Calculated properties

r²SCAN run on BaSrNiSbO6 (F-43m) finished: a-axis length = 7.929 Å, calculated density = 6.680 g/cm³, mean nearest-neighbour distance = 2.136 Å, shortest bond length from Sr to its first coordination sphere = 2.804 Å, maximum distance from Sr to its first-shell neighbors = 2.804 Å